First-principles data

With HSE, we obtain for Mg2Sc6BO (#225) (remark: doubtful: the average over energy may be far from the value at the Fermi level itself, and can even change the other way) an average DOS within approximately ±0.2 eV of the Fermi level of 0.753 states/eV per atom.